Calculated properties

Hg4SSe2Te (R3m), biaxial ε∥ = +0.75%, (10-10) plane | PBEsol | atomic volume: 30 Å³/atom
VNb2Si2 (P4/mbm) | PBEsol | atomic volume: 15 Å³/atom